| compound | symmetry | theory | remark | ΔH<sub>mix</sub> relative to Sc<sub>2</sub>ZrCoCu<sub>2</sub>Al<sub>3</sub> (Amm2) and Li<sub>2</sub>ZrCoCu<sub>2</sub>Al<sub>3</sub> (Amm2) [meV atom⁻¹] |
|---|---|---|---|---|
| Al<sub>3</sub>Cu<sub>2</sub>CoZrScLi | Pm, no. 6 | r²SCAN | doubtful: the cell and its end members may not have kept one structure | 25.20 |